[rev-vdW-DF2] Ni(Me-amd) adsorbed on Ni/Si-terminated NiSi(111), Me-amd: N,N'-dimethylacetamidinate: shortest bond from adsorbate Ni to surface Si = 2.21 Å, shortest bond from adsorbate Ni to surface Ni = 2.49 Å, shortest bond from adsorbate N to surface Si = 1.84 Å, longest C-N bond length within the adsorbate = 1.46 Å, C-C bond length within the adsorbate = 1.50 Å, Ni-N bond length within the adsorbate = 1.90 Å